Formula, Symmetry, Case, Method, Remark, Result
Cr2(CN2)3, No. 167, "(01-12) face, terminated by N over C", DFT-r2SCAN, -, E − E_VBM of occupied surface states 0.31 eV; empty surface state depth below EC 0.40 eV; tensile surface stress τ averaged over in-plane directions -0.2 N/m
ZnGeF6, No. 148, "(01-12) face, terminated by F over 2 F", DFT-r2SCAN, -, E − E_VBM of occupied surface states 0.35 eV; tensile surface stress τ averaged over in-plane directions 0.5 N/m
Tm(SeO3)Cl, No. 62, "(001) face, terminated by Cl over O", DFT-r2SCAN, 4f levels left out, E − E_VBM of occupied surface states 0.85 eV; tensile surface stress τ averaged over in-plane directions 0.7 N/m
ZnAlON, No. 29, "(120) face, terminated by ZnAlON over ZnAlON", DFT-r2SCAN, -, E − E_VBM of occupied surface states 0.54 eV; empty surface state depth below EC 0.14 eV; tensile surface stress τ averaged over in-plane directions -1.5 N/m
rhombohedral FeF3, No. 167, "(11-20) face, terminated by 2 F over F", r²SCAN+U, -, E − E_VBM of occupied surface states 1.10 eV; tensile surface stress τ averaged over in-plane directions -0.3 N/m
Na3VOS3, Cmc21, "(100) surface, ending in Na over S", DFT-r2SCAN, -, E − E_VBM of occupied surface states 0.11 eV; tensile surface stress τ averaged over in-plane directions 0.2 N/m
InAlO3, No. 194, "(10-12) face, terminated by a half layer of O over AlO", DFT-r2SCAN, -, E − E_VBM of occupied surface states 1.44 eV; empty surface state depth below EC 0.20 eV; tensile surface stress τ averaged over in-plane directions 1.0 N/m
Ca2FeO3Cl, P4/nmm, "(101) surface, ending in O over Fe", r²SCAN+U, -, E − E_VBM of occupied surface states 0.25 eV; empty surface state depth below EC 0.31 eV; tensile surface stress τ averaged over in-plane directions 1.9 N/m
Y2(CO3)2(C2O4)·2H2O, No. 63, "(010) face, terminated by a half layer of O over C", r²SCAN+rVV10, -, E − E_VBM of occupied surface states 0.48 eV; tensile surface stress τ averaged over in-plane directions 0.3 N/m
BaSi(PO4)2, No. 12, "(11-2) face, terminated by O over O and 2 O", DFT-r2SCAN, -, E − E_VBM of occupied surface states 0.52 eV; empty surface state depth below EC 0.45 eV; tensile surface stress τ averaged over in-plane directions 1.4 N/m
Mn2Fe(CN)6, P-31m, "(11-20) surface, ending in N (out of C2N) over half a plane of C, 2 N, 2 C (out of C2N) and Mn2Fe", DFT-r2SCAN, -, E − E_VBM of occupied surface states 0.57 eV; tensile surface stress τ averaged over in-plane directions 0.5 N/m
K2PdS2, Immm, "(001) surface, ending in K over PdS2", DFT-r2SCAN, -, E − E_VBM of occupied surface states 0.15 eV; tensile surface stress τ averaged over in-plane directions 0.3 N/m